DFT results

formula & case & theory & remark & shortest bond from adsorbate C to surface Ta [Å] & largest change in C-F bond length on adsorption [Å] \\
\hline
CF₂(ads) on bare cubic-phase TaN(100), distorted & associative (non-dissociative) adsorption at 0.65 nm⁻² & r²SCAN+rVV10 & the thin slab distorts; the surface is metastable, as it has a lower form; at best metastable, as a reacted form is lower in r2SCAN+rVV10 & 2.25 & 0.089 \\